the gas-phase reaction Ir(MeCp)(chd) + NH3 → Ir(NH2)(chd) + MeCpH, chd: 1,3-cyclohexadiene; r²SCAN-D4//PBE0-D3(BJ) (remark: not checked against measurements; the saddle lies below the separated products; the barrier from the reactants' complex may be much higher); ΔH‡ (298 K), one step, relative to separated reactants 128.2 kJ/mol